DFT results

formula & system & functional & remark & shortest bond length Al-Ru [Å] & longest bond length Al-Ru [Å] & shortest bond length Al-Al [Å] & longest bond length Al-Al [Å] & bond length Al-F (to the adsorbate) [Å] \\
\hline
clean RuAl(110) surface & surface Al atom (bonded to 6 Ru and 2 Al, and to F of the adsorbate; 0.2 Å above the adsorbate-free surface's top heavy atom; one of 2 alike) beside intact adsorbed SiF4, surface concentration Γ = 1.00 nm⁻² & r2SCAN+rVV10 & partly dissociated, with a bond stretched by over 18%; at best metastable, as a reacted form is lower & 2.58 & 2.68 & 2.97 & 3.01 & 1.87 \\